Calculated properties

compound & space group & case & functional & quadrupole coupling eQVzz/h of ²⁷Al [MHz] & net spin on the atom (in its Voronoi cell) [electrons] \\
\hline
wurtzite aluminum nitride & - & manganese-for-aluminum substitution (MnAl), charge 0, spin 2, about C3v symmetry, nucleus: Al with 4 N at 1.86 to 1.90 Å, 3.13 Å from the atom with the most spin, mean of 6 alike & PBEsol on HSE06 geometries & 2.20 & 0.017 \\
α-aluminium oxide & No. 167 & vacancy-zinc pair (VO–ZnAl), charge 0, spin 1/2, about C1 symmetry, nucleus: Al with 5 O at 1.80 to 1.96 Å, 3.33 Å from the atom with the most spin & DD-PBE0 on HSE06 geometries & 5.06 & 0.105 \\